* 4H-silicon carbide [P63mc, #186], Be–B complex (BeSi–BC), lowest-energy structure taken separately for each charge: HSE (remark: not checked against measurements) ΔE^f (q = -2, EF = Ev, hydrostatic, ΔV/V0 = -1.5%) 87 meV, ΔE^f (q = -2, EF = Ev, hydrostatic, ΔV/V0 = +1.5%) -92 meV, ΔE_form (-2% biaxial strain, (001) plane, q = -2, EF at VBM) -18 meV, ΔE_form (+2% biaxial strain, (001) plane, q = -2, EF at VBM) -401 meV, change in defect formation energy at -1% strain under uniaxial stress along [100] for charge state -2, most favorable orientation, Fermi level at the VBM -121 meV, change in defect formation energy at +1% strain under uniaxial stress along [100] for charge state -2, most favorable orientation, Fermi level at the VBM -139 meV
* added Mg atom in a-Ga2O3, Fermi level at the middle of the band gap: PBEsol on r²SCAN geometries (remark: not checked against measurements; a learned potential made the glass) stable charge state q 2 e
* the reaction Ru(EtCp)(dmpd)* → Ru(dmpd)* + (EtCp)* on Ru(10-15) precovered with 5.9 NH per nm², 1.69 nm² cell, dmpd: 2,4-dimethylpentadienyl: harmonic transition-state theory on optB88-vdW//rev-vdW-DF2 (remark: the same calculation in rev-vdW-DF2 missed its lab check on clean surfaces' barriers; the barrier may be far too high, as the path may not begin at the reactant's lowest pose; the saddle has no imaginary mode on a rigid slab; the layer rearranges into a higher form than its reference, and a lower one may exist; the search may have missed a lower arrangement of the layer; may be too fast, as any rise to the separated fragments isn't counted) log10 of the reactive sticking coefficient at 300 °C, neglecting site blocking by the layer 0.0
* amorphous WO3, one Ar atom, at one cell's lowest site, centred 3.2 Å from the nearest atom of the undisturbed glass, closest contact Ar to O 3.26 Å: rev-vdW-DF2 on r²SCAN+rVV10 geometries (remark: not checked against measurements; a learned potential made the glass; bonds of the glass change; its cells are open ones, with large voids; counted from a lower form of the glass) solution energy (relative to the free gas, negative if bound) -0.21 eV
* gas-phase proton-transfer reaction SnHCl3 + H2 → SnH2Cl2 + HCl: ωB97X-D3(BJ) d(Sn-Cl) for the reacting bond of reactant 1 2.29 angstrom, Sn–Cl Mayer bond order in the first reactant (reacting bond) 1.01, Sn partial charge in the first reactant (Hirshfeld scheme) 0.55 e, second-reactant H-H bond length for the bond that reacts 0.76 angstrom, H-H Mayer bond order (reacting bond, second reactant) 1.00
* gas-phase reaction of HfCl4 with CH3C(O)OH to form Hf(CH3C(O)O)Cl3 by proton transfer and HCl elimination: transition-state theory with Eckart tunneling on PW6B95-D3(BJ)//ωB97X-D3(BJ) (remark: the same calculation in ωB97M-V missed its lab check on rates; overstated, as the saddle lies below the reactants) log₁₀ of the rate coefficient in cm³ molecule⁻¹ s⁻¹ at 100 °C in the high-pressure limit -14.2, log₁₀ of the rate coefficient in cm³ molecule⁻¹ s⁻¹ at 200 °C in the high-pressure limit -14.3, log₁₀ of the rate coefficient in cm³ molecule⁻¹ s⁻¹ at 300 °C in the high-pressure limit -14.3, log₁₀ of the rate coefficient in cm³ molecule⁻¹ s⁻¹ at 400 °C in the high-pressure limit -14.2
* α-cristobalite SiO2(101) with 4.9 single silanols per nm², those unreacted O-H bonds that were held in place (3 per cell) around the step O-HfCl3* + HCOOH → O-HfCl2(O2CH)* + HCl (earlier: HfCl4 binds at O-H and loses Cl as HCl), 1.6 nm² cell: finite-field PBEsol (remark: not checked against measurements; another conformer than in r2SCAN+rVV10; each bond is taken as a local mode) total IR int. of their str. modes (before step, out-of-plane E-field) 30 km/mol
* V_S+NH defect near the interface of a-HfO2 on single-layer MoS2, within 1L MoS2, 1.5 Å away from interface no. 1: TASK (remark: one site in one model; the passivant doesn't stay bonded at the defect; includes a wider rearrangement of the stack; the same calculation in HSE06 missed its lab check) energy separation from the monolayer MoS2 VBM up to the (+2/+1) transition level 0.22 eV, energy separation from the monolayer MoS2 VBM up to the (+1/0) transition level 0.56 eV
* (100) HfF4, reaction Hf* + 4 F* + 3 iPrOH(g) → Hf vacancy + HfF(OiPr)3(g) + 3 HF(g) at a top Hf atom (originally bonded to 6 F), cell area 1.52 nm²: ωB97M-V//r²SCAN+rVV10 (remark: r2SCAN+rVV10 missed its lab check on which materials etch) net reaction energy per atom removed 4.80 eV
* niobium disilicide [P6222, #180], C40-type structure, tensile axis [0001], uniaxial stress state: RPBE σ_true (tension, ε = 1%) 3.76 GPa, σ_true (tension, ε = 2.5%) 8.81 GPa, σ_true (tension, ε = 5%) 15.9 GPa, σ_true (tension, ε = 7.5%) 21.2 GPa, σ_true (tension, ε = 10%) 25.4 GPa, σ_true (tension, ε = 12.5%) 29.0 GPa
* the reaction (CH3)3CNH2* → CH3C(CH2)(CH3)NH2* + H* on Mo(110) precovered with 10.7 O per nm², 1.12 nm² cell: optB88-vdW//rev-vdW-DF2 (remark: the same calculation in rev-vdW-DF2 missed its lab check on clean surfaces' barriers; the layer has a lower arrangement that the search missed; the layer rearranges into a higher form than its reference, and a lower one may exist) transition-state energy relative to the adsorbed reactant 1.15 eV, ETS(covered) − ETS(clean), both relative to the gas phase 0.27 eV
* TiAl3 [I4/mmm], P trapped at a vacancy of Al, the lowest of the inequivalent Al sites: r²SCAN+rVV10 on rescaled r²SCAN geometries (remark: not checked against measurements) log10 of the vacancy concentration per host atom required to trap 50% of the P at 100 °C -62.2, log10 of the vacancy concentration per host atom required to trap 50% of the P at 400 °C -34.8, log10 of the vacancy concentration per host atom required to trap 50% of the P at 800 °C -22.1
* zinc-blende gallium(III) arsenide [F-43m, #216], interstitial Sb diffusion, path: the lowest for long-range travel, charge +1: GGA-PBEsol (remark: a rival form or path lies close; the same calculation in r2SCAN missed its lab check) lowest eigenvalue of the saddle-point elastic dipole tensor relative to the orientation-averaged ground state (positive for lattice expansion) -6.6 eV, middle eigenvalue of ΔP = P_saddle − ⟨P_ground state⟩, with ⟨ ⟩ the average over orientations (positive for lattice expansion) -1.5 eV, largest eigenvalue of ΔPij = Pij(saddle) − ⟨Pij(ground state)⟩ averaged over orientations (positive for lattice expansion) 3.6 eV
* magnesium aluminum oxide spinel [Fd-3m, #227], Nb-on-Mg substitution (NbMg): HSE PL FWHM (300 K, hole capture, initial charge +1) 0.82 eV
* amorphous multicomponent oxide with In, Ga and Zn cations in a mole ratio of 2:1:3, Zn atom (bonded to 4 O at 1.90 to 2.10 Å), defect-free, melt-quenched sample 3: r²SCAN with semicore states (remark: such values missed their lab check; a learned potential made the glass) ⁶⁷Zn C_Q 31.8 MHz
* tin at the [1-10] tilt Σ3 (112) symmetric coincidence-site-lattice grain boundary in BCC W, replacing W at the most open boundary site, coverage of one solute atom per 0.74 nm²: r²SCAN (remark: this method missed its lab check) energy change on moving the solute from a substitutional site in bulk W to the segregation site -0.29 eV
* a-InGaZnO4 with OH coverage of 6.9 nm⁻², surface O atom (bonded to H and Ga, and to Mo of the adsorbate; donating an H bond to O; 1.4 Å below the adsorbate-free surface's top heavy atom) beside the adsorbed product of the step O-MoF5* + H2O → O-MoF4(OH)* + HF (earlier: MoF6 binds at O-H and loses F as HF), θ = 0.86 nm⁻²: r²SCAN+rVV10 (remark: one small patch, and a learned potential made the glass; the surface is metastable, as it has a lower form; the product may have lower forms) bond distance R(O–H) 0.97 angstrom, bond distance R(O–Ga) 2.00 angstrom, surface–adsorbate O–Mo bond length 2.04 angstrom, H-bond distance between its own H and the accepting O atom 2.27 angstrom
* WSe2 (2H polytype, P63/mmc) containing 6.7×10²⁰ Si atoms per cm³ on 2.08% of its Se lattice sites, layered bulk, neutral dopants in a periodic supercell, undoped r2SCAN+rVV10 lattice parameters, without SOC: r²SCAN on r²SCAN+rVV10 geometries (remark: not checked against measurements) band velocity relative to the undoped band's, corrected for the dopant array's band folding, valence band, at the level one hole per dopant would reach 0.77, Bloch character retained by the unfolded valence band at the energy to which one hole per dopant would empty it 74 %, percentage of valence-band character on Si at the hole Fermi level for one hole per dopant 1.5 %, percentage of valence-band character on the replaced atom in the pristine host at the Fermi energy set by one hole per dopant 0.5 %
* single palladium atom adsorbed on the silicon-terminated (100) face of PdSi in the MnP structure, unreconstructed: GGA-PBEsol (remark: the same calculation in r2SCAN missed its lab check on pure metals' adatoms; its lowest form is Pd on Si's site plus Si adatom; a lower form of the defect may exist; may not be converged with the cell's size; another, rearranged cut of this plane is lower; this ideal face wouldn't be stable in equilibrium) migration barrier along [010] 0.33 eV, ΔEf + ΔEm for diffusive transport along [010], stoichiometric crystal at 300 °C 0.86 eV, Em along [010] (from the lowest metastable state on the path) 0.26 eV
* reaction Ir(C2H4)2(Cp)* → Ir(C2H4)2* + (Cp)* on Ir(111) precovered with 5.6 NH per nm², A = 1.61 nm²: harmonic transition-state theory on rev-vdW-DF2 (remark: this method missed its lab check on clean surfaces' barriers; the layer rearranges into a lower form than its reference; counts from the reactant's rearranged layer; the search may have missed a lower arrangement of the layer; a lower path, on which other bonds change too, may exist; the saddle is mainly another motion than the bond's breaking; may be too fast, as any rise to the separated fragments isn't counted) 200 °C forward rate constant, log10(k/s⁻¹) -6.6, 300 °C forward rate constant, log10(k/s⁻¹) -3.3, 400 °C forward rate constant, log10(k/s⁻¹) -1.0
* product complex (PC) for the abstraction Zn(CH3)2(g) + NH2(g) → Zn(CH2)(CH3)(g) + NH3(g), S = 1/2: ωB97X-D3(BJ) carbon–hydrogen distance for the bond that the reaction cleaves 3.20 angstrom, C-H MBO (bond broken on reaction) 0.00, r_N–H (bond formed during the reaction) 1.01 angstrom, N-H Mayer bond order (bond formed by the reaction) 0.98
* Fe3 cluster on Cu(111), unreacted with the surface: RPBE (remark: the same calculation in r2SCAN+rVV10 missed its lab check) heaped or upright minus flat-lying energy difference 1.09 eV
* amorphous multicomponent oxide with In, Ga and Zn cations in a mole ratio of 1:2:1, O atom (bonded to 1 In, 2 Ga and 1 Zn; 2.70 Å from the defect) at an O vacancy holding two H (charge 0; as two H on metals; the missing O was bonded to 2 In, 1 Ga and 1 Zn; nearest metals Zn at 2.1 Å, In at 2.2 Å, Ga at 2.3 Å, In at 2.4 Å and In at 3.3 Å): r²SCAN (remark: not checked against measurements; a learned potential made the glass; with the core hole its sign may differ) initial-state O 1s binding energy relative to the average for oxygen in the defect-free film -0.07 eV, initial-state O 1s core-level shift (CLS) from the same atom's binding energy in the pristine structure -0.16 eV
* hydroxylated bixbyite In2O3(111), with 3.4 bridging OH per nm², reaction O-H* + O-GaEt2* → (O)2GaEt* + C2H6 (later ligand exchange; following O-H* + GaEt3 → O-GaEt2* + C2H6; the grafted Ga is bonded to one O and one OH of the surface), 1.78 nm² cell: r²SCAN+rVV10 (remark: not checked against measurements) energy of reaction to the separated products 0.82 eV, reaction energy to the separated products at the best site found 0.45 eV, E_rxn, adsorbed final state, no desorption 0.48 eV, energy cost of desorbing the gaseous product from the surface 0.34 eV
* single HfS2 sheet on a polar monolayer Ga2S3 substrate of the α-In2Se3 structure type, 1×1 HfS2 on the octahedral side of a 1×1 polar layer, the latter strained to match with its dipole pointing away from the interface: rev-vdW-DF2 (remark: not checked against measurements; this method probably binds layers somewhat too strongly) interlayer binding energy Eb 18.42 meV Å⁻²
* diffusion of sulfur along the Σ3 (111)[1-10] symmetrical tilt grain boundary in face-centered cubic rhodium: GGA-PBEsol (remark: the same calculation in r2SCAN missed its lab check) relative stability of substitutional S (energy above the lowest-energy S state there) 0.00 eV, relative stability of the S_Rh–V_Rh pair (energy above the most stable S state there) 1.20 eV, ΔE of the S interstitial or interstitialcy vs. the most stable S configuration there 1.12 eV
* TiO2/HfO2 superlattice (rutile phase, (100) stacking), 7 cation layers alternating with 1, no applied stress, P2/m space group: r²SCAN+rVV10 (remark: not checked against measurements; the rutile cell can't hold a distortion that may lower it) average bond length dav of Ti 1.960 angstrom, shortest Ti bond length 1.950 angstrom, ECoN(Ti) 6, max. Ti displacement from ideal site 0.12 angstrom, average bond length dav of Hf 2.054 angstrom, shortest Hf bond length 2.038 angstrom
* wurtzite aluminum nitride [P63mc, #186], C–Be complex (CN–BeAl), charge +1, spin 1/2, about Cs symmetry, nucleus: N with 1 C at 1.53 Å, 1 Be at 1.68 Å and 2 Al at 2.02 Å, 1.53 Å from the atom with the most spin: HSE (remark: this charge is never the stable one) p-orbital spin population in the atom's PAW sphere 0.075 electrons
* pre-reaction complex of the gas-phase ligand exchange Ga(C2H5)(CH3)2 + Zn(C2H5)2 → Ga(C2H5)2(CH3) + Zn(C2H5)(CH3), total electron spin 0: PBE0-D3(BJ)//ωB97X-D3(BJ) (remark: not checked against measurements) enthalpy at 298 K with respect to the infinitely separated reactants -29.4 kJ mol⁻¹
* intermediate in the insertion reaction ScBr3 + SiF2 → Sc(SiBrF2)Br2 in the gas phase, S = 0, new bonds formed and old bonds not yet broken: ωB97M-V//ωB97X-D3(BJ) (remark: not checked against measurements) enthalpy at 298 K with respect to the infinitely separated reactants -97.9 kJ mol⁻¹
* GeAsSe [Pnna, #52], B interstitial defect (B_i): r²SCAN+rVV10 (remark: the spin is unsure; a lower state may be missing) B site-projected magnetic moment inside the PAW augmentation sphere, defect charge -2 0.00 μB
* Ti-O bond breaking by HF(aq) in TiO2 modeled as a Ti(OH)3-OTi(OH)3 cluster, 2 extra explicit H2O, [etchant] = 1 M, incoming ligand coordinates to the metal first: ωB97M-V/SMD//B3LYP-D4 (remark: this method missed its lab check; the metal has fewer neighbors than in many solids, so may react far more easily than its film; the metal may hold too few waters; ωB97M-V's barriers on metals are below measured ones; forms with a further bridge, which can be much lower, were left out) electronic part (gas phase) of the Gibbs activation barrier at 25 °C 107.1 kJ mol⁻¹, implicit solvation contribution to the free energy barrier at 25 °C -71.2 kJ mol⁻¹, contribution of the zero-point energy change to the free energy of activation at 25 °C 9.6 kJ mol⁻¹, thermal enthalpy term ΔH‡_therm of the Gibbs energy of activation at 25 °C -6.1 kJ mol⁻¹, −TΔ‡S (25 °C) 13.5 kJ mol⁻¹